ScIn3O6 [#146]
functional: SevenNet-0 (machine-learned potential)
bulk elastic modulus: 156 GPa

ordered GaSe0.5S0.5 [#160], two-dimensional structure, 3 layers
functional: PBE+D3(BJ)
remark: doubtful
ionisation energy: 5.14 eV

HfTi2VO8 [#6]
functional: PBEsol
maximum site-projected spin moment: 0.909 Bohr magnetons

MgGa2GeN4 [#82], neutral germanium vacancy, 40-atom cell
functional: PBEsol
mean radial shift ⟨Δr⟩ of the defect's first neighbours (negative if inward): 0.357 Å
max. displacement of host atoms: 0.358 Å

Nb2GaC [P63/mmc]
functional: LDA
formation energy: -0.63 eV/atom

Bi2Sb2SSe5 [#12]
functional: PBE+D3(BJ)
ρ_calc: 6.760 g/cc
⟨dNN⟩: 2.831 Å
unit-cell edge length a: 18.85 Å
unit cell dimension b: 4.058 Å
lattice constant c: 7.041 Å
conventional unit-cell parameter β: 96.96 degrees

half-Heusler LuNiSb [F-43m], neutral Ni vacancy, 24-atom cell, from the pure elements
functional: r2SCAN
energy of formation: 0.68 eV

L10 NiFe(110), 7.0 Å film
functional: WC
remark: doubtful: it includes the strain energy of another functional's geometry
γ_surf: 2.76 J m⁻²

MgScAlO4(11-20) [#160], 8.2 Å film
functional: HSE06
calculated smallest direct gap: 5.041 eV

FePtNi2(110) [#47], 4.2 Å film
functional: r2SCAN
work function: 5.11 eV

antimony tritelluride [#166], neutral copper interstitial, 35-atom cell, Sb-rich
functional: r2SCAN+D3(BJ)
remark: doubtful: it includes the strain energy of another functional's geometry
energy of formation: 1.17 eV

ordered Ge1.5Si1.5N4 [#44], boron dopant on a germanium site (6-fold site), 1 in 6
functional: mBJ
total magnetic moment per cell: 1 Bohr magnetons
maximum site-projected spin moment: 0.250 Bohr magnetons

In6P4SbAs [#8]
functional: PET-MAD-S 1.6+D3(BJ) (machine-learned potential)
bulk elastic modulus: 61 GPa

IrRhCu6 [#187], neutral carbon interstitial, 24-atom cell
functional: r2SCAN
D(E) averaged from about 0.4 eV below to about 0.4 eV above EF: 0.587 states/eV per atom

zincblende indium(III) arsenide, zinc dopant on an indium site, 1 in 16
functional: PBEsol+D3(BJ)
remark: doubtful: it includes the strain energy of another functional's geometry
substitution energy: 0.45 eV

Pb2SSe [P4/mmm], (110) surface, 9.0 Å film
functional: r2SCAN
⟨dNN⟩: 2.927 Å
distance between the top and bottom atomic planes of the slab: 6.015 Å
shortest interatomic distance: 2.847 Å